| formula | system | method | remark | result |
|---|---|---|---|---|
| hafnon (hafnium(IV) silicate) | point defect Sc_{Hf}, net spin 1 μB at charge 0 and 0 μB at charge -1 | DFT-r2SCAN | the same atoms are lower as another defect; depends on the cell's size; from an extrapolated curve; such values missed their lab check | Franck–Condon shift dFC in charge state 0, from the geometry of charge state -1 0.33 eV; Huang-Rhys parameter for charge state 0, from the relaxed geometry of charge state -1 3.9 |
| interstitial hydrogen at the (11-21) twin boundary in TaN (WC structure type) | most stable interstitial site, one solute atom per 0.66 nm² | DFT-r2SCAN | not checked against measurements | interstitial segregation energy with respect to bulk TaN (negative if segregation is exothermic) -0.16 eV |
| an O vacancy near the interface of Al2O3 on 4H-SiC(0001) | 0.5 Å into the amorphous Al2O3 from interface 2, the C face, (000-1), of 4H-SiC against Al2O3, total charge +1, reaction: H in the O vacancy → the vacancy + H on a nearby anion | DFT-r2SCAN | one path at one site in one model; the products have a lower arrangement; not checked against measurements | Ea,rev 0.39 eV |
| zinc-blende carborundum | point defect Be_{Si}, 3C polytype, charge -1, spin 1/2, about C3v symmetry, nucleus: Be with 3 C at 1.82 to 1.83 Å, part of the defect, 2.3 Å from the atom with the most spin | PBEsol on HSE06 geometries | - | A_iso(⁹Be) -0.85 MHz; ⁹Be anisotropic hyperfine parameter b (A∥ = a + 2b) -1.08 MHz; beryllium-9 nuclear quadrupole coupling constant (NQCC) 1.55 MHz; net spin within the atom's Voronoi cell 0.049 electrons |
| otherwise H-passivated Si(001)-(2 × 1) surface | reaction C3H7* → H* + C3H6(g) (β-hydride elimination; the group's β H atom goes to the Si atom that bore the alkyl) at the two atoms of one dimer (Si-C3H7 and Si-H), 2.36 nm² cell | HSE06-D3(BJ)//r2SCAN+rVV10 with a ωB97M-V cluster correction | not checked against measurements | activation energy 3.42 eV; back-reaction barrier from the surface-bound products 2.06 eV |
| rock-salt magnesium monoxide | point defect Ni_{Mg}, charge +1, spin 1/2, about D4h symmetry, nucleus: O with 5 Mg at 2.09 to 2.11 Å and 1 Ni at 2.13 Å, 2.13 Å from the atom with the most spin, mean of 2 alike | r2SCAN on HSE06 geometries | - | ¹⁷O CQ -2.25 MHz; net spin within the atom's Voronoi cell 0.098 electrons |
| α-aluminum(III) oxide | Zr_{Al}-Cl_{O} associate, in its lowest form at each charge | DFT-r2SCAN | the spin is unsure; not checked against measurements | V_rel (q = 0) 24.6 Å³ |
| clean TiN(100) surface | surface Ti atom (bonded to 5 N, and to In of the adsorbate; 0.1 Å below the adsorbate-free surface's top heavy atom) beside the adsorbed product of the step InMe3 → InMe2* + Me*, coverage 0.86 per nm² | r2SCAN ΔSCF on r2SCAN+rVV10 geometries | its lab check passed, but had no case like this; the product may have lower forms | titanium 2p3/2 core-electron binding energy shift (ΔCEBE) from the same level in the substrate 0.04 eV; initial-state contribution to the Ti 2p3/2 core-level shift relative to the substrate peak -0.03 eV; final-state component of the Ti 2p3/2 CLS (referenced to the substrate line) 0.07 eV |